GeAs₄Se₇ in P3̄m1, No. 164, (101̄2) face, Se-terminated, with AsSe beneath | r2SCAN+rVV10 | direction-averaged surface stress (tensile positive): 0.2 N/m
scheelite ZrGeO₄, N_O | r2SCAN with HSE06 band edges | number of unpaired electrons (q = +1): 2 | number of unpaired electrons (q = 0): 1 | number of unpaired electrons (q = -1): 0.00